DFT results

WGeSi in Pm, no. 6, neutral vacancy on the Si sublattice (V_Si) (next to 4 Ge, 1 Si and 5 W), pure-element reservoirs, 24-atom supercell; PBE; formation energy E_f: 1.82 eV